DFT results

cubic titanium trialuminide, (111) facet, thickness t = 6.8 Å / r2SCAN+rVV10 / density of states within about 0.2 eV of the Fermi level: 0.516 states/eV per atom
Ti5TaN6 [C2/m], (010) surface, 4.5 Å film / GGA-PBEsol / density of states within about 0.2 eV of the Fermi level: 0.601 states/eV per atom
CaYAgAl [F-43m], (110) surface, 10.2 Å film / HSE (remark: doubtful) / density of states within about 0.2 eV of the Fermi level: 0.494 states/eV per atom
rhombohedral Al$_{5}$IrNi$_{2}$Rh$_{2}$ [R3m, No. 160], (11-20) facet, thickness t = 4.2 Å / N12 / density of states within about 0.2 eV of the Fermi level: 0.537 states/eV per atom
orthorhombic Co$_{3}$Fe$_{4}$Ni$_{2}$Pt [Amm2, No. 38], (010) facet, thickness t = 7.2 Å / r²SCAN / density of states within about 0.2 eV of the Fermi level: 0.806 states/eV per atom / spin polarisation near the Fermi level: -65.09 % / largest spin moment on one atom: 3.148 μB
orthorhombic HfSi$_{2}$TaW$_{2}$ [Fmm2, No. 42], (110) facet, thickness t = 6.5 Å / HISS / density of states within about 0.2 eV of the Fermi level: 0.387 states/eV per atom
monoclinic Al$_{3}$Cu$_{4}$Ir$_{3}$ [P2/m, No. 10], (100) facet, thickness t = 11.3 Å / r²SCAN / density of states within about 0.2 eV of the Fermi level: 0.431 states/eV per atom
W2RuNi2Si4 [P3m1], (11-20) surface, 5.9 Å film / r²SCAN / density of states within about 0.2 eV of the Fermi level: 0.622 states/eV per atom